DFT results

[PET-OMat-S (machine-learned potential)] D023 hafnium trialuminide, biaxially strained by +2% in the (110) plane: energy relative to the unstrained cell = 9.285 meV/atom, mean in-plane stress, positive in tension = 4.233 GPa
[PBE+D3(BJ)] orthorhombic antimony selenoiodide (SbSeI) (Pnma), +1% [100] uniaxial strain: energy relative to the unstrained cell = 0.239 meV/atom, uniaxial stress, positive in tension = 0.274 GPa
[SevenNet-0 (machine-learned potential)] rhombohedral TaLi2SbO6 (R3), biaxially strained by -1.2% in the (11-20) plane: energy relative to the unstrained cell = 2.863 meV/atom, mean in-plane stress, positive in tension = -3.599 GPa
[PET-MAD-S 1.6 (machine-learned potential)] orthorhombic Ge5Si (Imm2), -3% strain along the [100] axis, no transverse cell relaxation: energy relative to the unstrained cell = 8.623 meV/atom, uniaxial stress, positive in tension = -4.258 GPa
[PBE] monoclinic Sn4Pb2SSe5 (Cm), -1.5% strain along the [001] axis, no transverse cell relaxation: energy relative to the unstrained cell = 1.009 meV/atom, uniaxial stress, positive in tension = -0.807 GPa
[PET-OMAD-S (machine-learned potential)] beta-lead(II) fluoride, biaxially strained by +1.5% in the (111) plane: energy relative to the unstrained cell = 1.901 meV/atom, mean in-plane stress, positive in tension = 1.180 GPa
[PBEsol] FeCoGa2 (P4/mmm), -3.6% uniaxial strain along [110] (remark: doubtful): energy relative to the unstrained cell = 13.40 meV/atom
[CHGNet 0.3.0 (machine-learned potential)] cubic BTO (Pm-3m), biaxially strained by -1.2% in the (001) plane: energy relative to the unstrained cell = 3.288 meV/atom, mean in-plane stress, positive in tension = -3.348 GPa
[PET-OMAD-S (machine-learned potential)] orthorhombic Cu2CsBr3 (Cmcm), -0.5% [010] uniaxial strain: energy relative to the unstrained cell = 0.020 meV/atom, uniaxial stress, positive in tension = -0.049 GPa
[PBE] trigonal MoHfN2 (P-3m1), biaxially strained by -1.5% in the (0001) plane: energy relative to the unstrained cell = 9.073 meV/atom, mean in-plane stress, positive in tension = -8.570 GPa
[PBE] monoclinic BaBiO3 (C2/m), +0.5% uniaxial strain along [010]: energy relative to the unstrained cell = 0.175 meV/atom, uniaxial stress, positive in tension = 0.656 GPa
[PBE+D3(BJ)] tetragonal In5PAs4 (I-4), -3% strain along the [100] axis, no transverse cell relaxation: energy relative to the unstrained cell = 6.871 meV/atom, uniaxial stress, positive in tension = -2.664 GPa